Computed values

compound	symmetry	theory	result
La4AgIn	P4/mmm	DFT-r2SCAN	plasma energy 2.84 eV; RMS Fermi velocity 3.57 ×10⁵ m/s; ρλ 23.6 ×10⁻¹⁶ Ω m²; smallest principal plasma frequency 1.15 eV; maximum plasma energy ħω_p 3.38 eV; ρ × λ (best axis) 17.0 ×10⁻¹⁶ Ω m²
BaPtSb	P-6m2	r²SCAN+rVV10	shear modulus 25.2 GPa; modulus of elasticity 67.3 GPa; negative ratio of transverse to axial strain 0.33; theoretical density 8.57 g cm⁻³; B 61.9 GPa; A^U 0.52
monoclinic SrCaNiWO₆	Pc, monoclinic	r²SCAN+U	net magnetic moment μ 0.0 μB/atom
monoclinic Na₂MnCr₂Se₆	C2/m, monoclinic	DFT-r2SCAN	m(Mn) 3.38 Bohr magnetons; m(Cr) 2.92 Bohr magnetons
hexagonal TiMn₆Sn₆	P6/mmm, hexagonal	DFT-r2SCAN	number of electrons in occupied 3d states per Ti atom 3.0; band center ε_3d − EF of occupied Ti states -1.15 eV; number of electrons in occupied 3d states per Mn atom 5.7; band center ε_3d − EF of occupied Mn states -2.69 eV; number of electrons in occupied 5s states per Sn atom 1.5; band center ε_5s − EF of occupied Sn states -7.75 eV
monoclinic Y₄AlSiO₈N	P2₁/c, monoclinic	DFT-r2SCAN	effective electron mass at 14° to the [101̄] direction 0.65 m0; effective electron mass m*e (⊥ to that direction) 0.56 m0
tetragonal Ni₂Pt₃Cu	P4/mmm, tetragonal	DFT-r2SCAN	real permittivity ε′ at 633 nm -16; Im(ε) at 633 nm 22
orthorhombic Hf₃V₄P₄	Immm, orthorhombic	DFT-r2SCAN	real permittivity ε′ at 633 nm 1.5; Im(ε) at 633 nm 22
triclinic KRhHCl₆	P1, triclinic	r²SCAN+rVV10	conduction-band density-of-states effective mass 2.4 m0; effective conduction band density of states (300 K) 9.5e+19 cm^-3; E(next same-spin CB) − E(lowest CB) 1.70 eV; effective mass of a hole (m*h) 6.9 m0; valence-band density-of-states effective mass 9.6 m0; valence band effective density of states Nv at 300 K 7.4e+20 cm^-3
Ba2SrSb2	P21/c	r²SCAN+rVV10	average Bader charge of Ba 1.30 e; average Bader charge of Sr 1.32 e; average Bader charge of Sb -1.96 e
monoclinic SrV₃O₈	C2/m, monoclinic	DFT-HSE06	computed Eg^dir 2.60 eV
tetragonal Hf₂NbAg	P4/mmm, tetragonal	DFT-r2SCAN	ρλ product along the least favorable axis 13.2 ×10⁻¹⁶ Ω m²
trigonal Ca₁₀(AsO₄)₆S	P3̄, trigonal	DFT-r2SCAN	in-plane (ab) hole effective mass 18 m0
monoclinic K₃Er₂BiTe₆	C2/m, monoclinic	r²SCAN+rVV10	distance between the nearest erbium and tellurium atoms 3.07 angstrom; distance between the nearest bismuth and tellurium atoms 3.13 angstrom; distance between the nearest potassium and tellurium atoms 3.45 angstrom
cubic Hf₆InSn	Pm3̄, cubic	DFT-r2SCAN	saturation magnetization 0.052 T; spin polarisation P(EF) 18 %
hexagonal Hf₃Zr₃IrBi₂	P6̄2m, hexagonal	DFT-r2SCAN	average Bader charge of Hf 1.09 e; average Bader charge of Zr 1.03 e; average Bader charge of Ir -2.95 e; average Bader charge of Bi -1.70 e
tetragonal Ca₅Ni₂Sb	I4/mcm, tetragonal	DFT-r2SCAN	absorptive part of the interband relative permittivity at 3 eV 10; absorptive part of the interband relative permittivity at 5 eV 3.6
C12H9Br3N2Zn	P-1	r²SCAN+rVV10	distance between the nearest hydrogen and carbon atoms 1.08 angstrom; distance between the nearest nitrogen and carbon atoms 1.29 angstrom; nearest-neighbour spacing d(C–C) 1.38 angstrom; distance between the nearest carbon and bromine atoms 1.90 angstrom; distance between the nearest nitrogen and zinc atoms 2.04 angstrom; distance between the nearest zinc and bromine atoms 2.33 angstrom
tetragonal CaRu₄B₄	P4₂/nmc, tetragonal	DFT-r2SCAN	average Bader charge of Ca 1.39 e; average Bader charge of Ru -0.13 e; average Bader charge of B -0.22 e
monoclinic Ba₆Sb₂AsS	P2₁/c, monoclinic	r²SCAN+rVV10	net magnetic moment μ 0.1 μB/atom
Ru2Pt	I4/mmm	DFT-r2SCAN	absorptive part of the interband relative permittivity at 0.5 eV 105; absorptive part of the interband relative permittivity at 0.75 eV 97; absorptive part of the interband relative permittivity at 1 eV 112; absorptive part of the interband relative permittivity at 1.25 eV 79; absorptive part of the interband relative permittivity at 1.5 eV 66; absorptive part of the interband relative permittivity at 2 eV 44
tetragonal K₂WBr₂Cl₄	I4/m, tetragonal	r²SCAN+U+rVV10	formation energy relative to the convex hull 0.0 meV/atom; theoretical density 3.77 g cm⁻³
monoclinic Mn₂Pd₆Pt	C2/m, monoclinic	DFT-r2SCAN	average Bader charge of Mn 0.97 e; average Bader charge of Pd -0.23 e; average Bader charge of Pt -0.58 e
TiRhGa5	P4/mmm	DFT-r2SCAN	real permittivity ε′ at 633 nm 7.2; Im(ε) at 633 nm 20
monoclinic Ca₃NiSi₃	C2/m, monoclinic	DFT-r2SCAN	ρλ product along the least favorable axis 52.2 ×10⁻¹⁶ Ω m²
tetragonal CaCu₂Ga₂	P4/nmm, tetragonal	DFT-r2SCAN	L* (CIELAB colour) 89; a* (CIELAB colour) -2; CIE b* 6; C* value in CIELAB color space 7
orthorhombic Nb₄CAs₂	Pbam, orthorhombic	DFT-r2SCAN	average Bader charge of Nb 1.11 e; average Bader charge of C -1.89 e; average Bader charge of As -1.27 e
monoclinic C₂₀H₂₂O₆	C2, monoclinic	r²SCAN+SOC	energy separation of the spin-split valence bands 4 meV; SOC-induced conduction-band spin splitting 0.00 meV
gamma-calcium orthogermanate	-	DFT-r2SCAN	first-order pressure coefficient of the electronic gap 37.5 meV/GPa; computed hydrostatic deformation potential of the gap (dE_g/dlnV) -3.44 eV; computed volume deformation potential of the minimum direct band gap -3.29 eV; B 91.7 GPa
tetragonal Ca₂Pt₄AlSi₃	P4̄m2, tetragonal	DFT-r2SCAN	ρλ product along the least favorable axis 39.6 ×10⁻¹⁶ Ω m²
orthorhombic Pd₂SnSb	Pmma, orthorhombic	DFT-r2SCAN	unscreened plasma energy of the conduction electrons 6.25 eV; lowest principal unscreened plasma frequency 5.98 eV; lowest bulk plasmon energy 14.62 eV; localised surface plasmon Q factor (−ε1/ε2) for 633 nm light 0.78; solar absorptance at zero transmittance 30 %; luminous transmittance of a 10 nm thick film 29 %
VMn2Al3	P4mm	DFT-r2SCAN	shear modulus 70.4 GPa; modulus of elasticity 170 GPa; negative ratio of transverse to axial strain 0.21; theoretical density 4.74 g cm⁻³; B 95.6 GPa; A^U 1.6